compound & symmetry & case & functional & remark & isotropic hyperfine coupling constant of ¹⁷⁷Hf [MHz] & axial part (A∥ − A_iso)/2 of the ¹⁷⁷Hf hyperfine tensor [MHz] \\
\hline
HfZrO4 & Pc & Sc on Hf's site next to Ta on Hf's site, polar orthorhombic phase, Hf and Zr in alternate (001) planes, charge +1, spin 1/2, about C1 symmetry, nucleus: Hf with 7 O at 2.04 to 2.25 Å, 2.25 Å from the atom with the most spin & HSE06 hybrid DFT & the isotropic part lacks core polarization & -15.3 & -0.63 \\
HfO2 & Pca21 & interstitial O next to interstitial O, charge -1, spin 1/2, about C1 symmetry, nucleus: Hf with 8 O at 2.03 to 2.29 Å, 4.29 Å from the atom with the most spin & PBEsol on HSE06 geometries & this charge is never the stable one; the electron may be partly the host's own; the isotropic part lacks core polarization & 6.31 & 3.94 \\
HfSiO4 & I41/amd & Cu on Hf's site, charge -2, spin 1/2, about C2v symmetry, nucleus: Hf with 8 O at 2.01 to 2.30 Å, 3.57 Å from the atom with the most spin, mean of 2 alike & r2SCAN on HSE06 geometries & hardly checked against measurements for such a metal; the isotropic part lacks core polarization & -1.69 & 0.07 \\